Simulation summary

extra Na atom at an interstitial site near the amorphous SiO2/amorphous InGaZnO4 interface, 1.7 Å into the amorphous SiO2 from interface 2, bonded to 5 O at charge +1 / HISS (remark: one site in one model; shallow levels aren't counted) / stable charge across the gap of amorphous InGaZnO4 1 e